Computed values

- Co (cobalt metal) in Fm-3m, step along [011] on the (100) surface, no reconstruction, monolayer-high, from the (3 -1 1) vicinal surface with 3.7 Å wide terraces: RPBE on rescaled PBEsol geometries (remark: the same calculation in r2SCAN+rVV10 missed its lab check) formation energy per step-edge period 161 meV, E_step per unit length 64.0 meV/Å